Crystal; Case; Theory; Remark; Nuclear quadrupole coupling constant C_Q of ¹⁷O [MHz]; Quadrupole asymmetry parameter η
amorphous InGaZnO4 (cooled at 270 K/ps); "O atom (neighbours Zn at 2.09 Å (which has 4 O), In at 2.11 Å (5 O), In at 2.19 Å (6 O), In at 2.22 Å (5 O); 2.65 Å from the defect) at an O vacancy (charge 0; the missing O was bonded to 2 In and 1 Ga; nearest metals Ga at 1.7 Å, In at 2.0 Å, In at 2.5 Å, Zn at 2.9 Å and In at 3.0 Å)"; LAK on r2SCAN geometries; "such values missed their lab check; a learned potential made the glass; the sign means little, as η is near 1"; -2.30; 0.99